First-principles data

Q: What does HSE06 on r²SCAN geometries give for a Zn atom (bonded to 4 O; 3.82 Å from the defect) at an O vacancy (charge 0; the missing O was bonded to 1 In and 2 Zn; nearest metals Zn at 1.9 Å, In at 1.9 Å, Zn at 2.3 Å, Ga at 2.8 Å and Ga at 3.0 Å) in glassy InGaZnO₄ (remark: such values missed their lab check; a learned potential made the glass)?
A: The quadrupole coupling C_Q of ⁶⁷Zn is 22.1 MHz.